First-principles data

Compound; Symmetry; Theory; net magnetization [μB/atom]
Fe6BSiGe; P-6, No. 174; MGGAC; 1.51
EuCu2Al; C2/m, No. 12; HSE; 1.83